Calculated properties

Formula; Space group; System; Theory; on-site magnetic moment μ of the outermost W atoms [Bohr magnetons]
Rb3W2Cl9; P63/mmc; (0001)-oriented surface, Rb-terminated, with 3 Cl beneath; r²SCAN+U+rVV10; 1.75